Computed values

CrI<sub>2</sub>F<sub>2</sub> in Cmmm
functional: r2SCAN+U+rVV10
states at the Fermi level per eV per atom of its element (Cr 3d): 0.37
states at the Fermi level per eV per atom of its element (I 5p): 0.25
states at the Fermi level per eV per atom of its element (F 2p): 0.021